* MgZn3O4, (010) film, about 8 Å thick ({110} on the underlying tetragonal axes), with Cu for the outermost Zn: GGA-PBE mean NN distance 1.887 angstrom, thickness d from the bottommost to the topmost atom 6.966 angstrom, substituent–host NN distance in the slab 1.864 angstrom
* monoclinic ordered Hf0.5Zr0.5Si(010) surface in P21/m, 3.8 Å film: GGA-PBE mean NN distance 2.575 angstrom, separation of the film's two opposite outermost atomic planes 2.128 angstrom, minimum nearest-neighbour distance 2.431 angstrom
* monoclinic Ge4Si3C(010) surface in Cm, 3.8 Å film: GGA-PBEsol mean NN distance 2.102 angstrom, separation of the film's two opposite outermost atomic planes 3.810 angstrom, minimum nearest-neighbour distance 1.819 angstrom
* Mo4SeS3Te4, sheet: GGA-PBEsol mean NN distance 2.514 angstrom, thickness d from the bottommost to the topmost atom 3.531 angstrom, lattice constant a 6.659 angstrom, average distance d_avg from Se to the 3 nearest atoms 2.538 angstrom, average distance d_avg from S to the 3 nearest atoms 2.409 angstrom
* cubic CaHfIrZn(110) surface in F-43m, 4.7 Å film: GGA-PBEsol mean NN distance 2.661 angstrom, separation of the film's two opposite outermost atomic planes 3.574 angstrom, minimum nearest-neighbour distance 2.563 angstrom
* B20 PtAl(001) surface, 7.3 Å film: r²SCAN mean NN distance 2.525 angstrom, separation of the film's two opposite outermost atomic planes 5.539 angstrom, minimum nearest-neighbour distance 2.490 angstrom
* orthorhombic ordered Hf0.5Ti0.5Si(010) surface in Pmc21, 15.3 Å film: GGA-PBEsol mean NN distance 2.506 angstrom, separation of the film's two opposite outermost atomic planes 14.37 angstrom, minimum nearest-neighbour distance 2.377 angstrom
* monoclinic NbSnS4 in P2/m, sheet, 2 layers: PBE+D3(BJ) mean NN distance 2.475 angstrom, thickness d from the bottommost to the topmost atom 8.616 angstrom, average interlayer spacing 5.648 angstrom